Computed values

Q: What does r²SCAN+SOC give for p-type transport in C6H16O4SSn (space group No. 2) (remark: The holes are so heavy that they may hop rather than move in bands, which the calculation assumes)?
A: The thermoelectric power at 600 K and a carrier density of 1e+18 cm⁻³ is 737 μV K⁻¹, the thermoelectric power at 600 K and a carrier density of 1e+19 cm⁻³ is 538 μV K⁻¹, the thermoelectric power at 600 K and a carrier density of 1e+20 cm⁻³ is 340 μV K⁻¹ and the thermoelectric power at 600 K and a carrier density of 1e+21 cm⁻³ is 145 μV K⁻¹.

Q: What does HSE06+SOC give for holes in Ca3Zr2O7 (space group Cmcm)?
A: The thermoelectric power at 600 K and a carrier density of 1e+18 cm⁻³ is 757 μV K⁻¹, the thermoelectric power at 600 K and a carrier density of 1e+19 cm⁻³ is 559 μV K⁻¹, the thermoelectric power at 600 K and a carrier density of 1e+20 cm⁻³ is 365 μV K⁻¹ and the thermoelectric power at 600 K and a carrier density of 1e+21 cm⁻³ is 192 μV K⁻¹.

Q: What does r²SCAN+SOC give for holes in BiScTe3 (space group R3m) (remark: The undoped crystal's own electrons and holes change the coefficient by 10 μV/K or more up to 10¹⁹ per cm³ at 300 K, up to 10¹⁹ at 600 K and up to 10²⁰ at 900 K, and the second set's often at heavier doping and lower temperature too. Those values hang on the gap, and on giving electrons and holes the same relaxation time. r2SCAN usually makes a gap too narrow. HSE06 gives these bands a gap of 0.03 eV)?
A: The thermoelectric power at 600 K and a carrier density of 1e+18 cm⁻³ is 22 μV K⁻¹, the thermoelectric power at 600 K and a carrier density of 1e+19 cm⁻³ is 81 μV K⁻¹, the thermoelectric power at 600 K and a carrier density of 1e+20 cm⁻³ is 135 μV K⁻¹ and the thermoelectric power at 600 K and a carrier density of 1e+21 cm⁻³ is 52 μV K⁻¹.

Task: estimate the HSE06+SOC result for n-type conduction in AsSeS (space group No. 4).
Answer: thermoelectric power at 600 K and a carrier density of 1e+18 cm⁻³ -668 μV K⁻¹, thermoelectric power at 600 K and a carrier density of 1e+19 cm⁻³ -470 μV K⁻¹, thermoelectric power at 600 K and a carrier density of 1e+20 cm⁻³ -276 μV K⁻¹ and thermoelectric power at 600 K and a carrier density of 1e+21 cm⁻³ -106 μV K⁻¹

Task: estimate the HSE06+SOC result for n-type conduction in defect chalcopyrite Ga2ZnSe4.
Answer: thermoelectric power at 600 K and a carrier density of 1e+18 cm⁻³ -360 μV K⁻¹, thermoelectric power at 600 K and a carrier density of 1e+19 cm⁻³ -176 μV K⁻¹ and thermoelectric power at 600 K and a carrier density of 1e+20 cm⁻³ -64 μV K⁻¹

Task: estimate the HSE06+SOC result for p-type transport in SnInF3 (space group No. 8).
Answer: thermoelectric power at 600 K and a carrier density of 1e+18 cm⁻³ 565 μV K⁻¹, thermoelectric power at 600 K and a carrier density of 1e+19 cm⁻³ 368 μV K⁻¹, thermoelectric power at 600 K and a carrier density of 1e+20 cm⁻³ 181 μV K⁻¹ and thermoelectric power at 600 K and a carrier density of 1e+21 cm⁻³ 57 μV K⁻¹

Q: What does r²SCAN+SOC give for p-type transport in AlYO3 (space group No. 167)?
A: The thermoelectric power at 600 K and a carrier density of 1e+18 cm⁻³ is 734 μV K⁻¹, the thermoelectric power at 600 K and a carrier density of 1e+19 cm⁻³ is 536 μV K⁻¹, the thermoelectric power at 600 K and a carrier density of 1e+20 cm⁻³ is 345 μV K⁻¹ and the thermoelectric power at 600 K and a carrier density of 1e+21 cm⁻³ is 190 μV K⁻¹.

Task: estimate the r²SCAN+SOC result for n-type conduction in rock salt RbI.
Answer: thermoelectric power at 600 K and a carrier density of 1e+18 cm⁻³ -445 μV K⁻¹, thermoelectric power at 600 K and a carrier density of 1e+19 cm⁻³ -252 μV K⁻¹ and thermoelectric power at 600 K and a carrier density of 1e+20 cm⁻³ -93 μV K⁻¹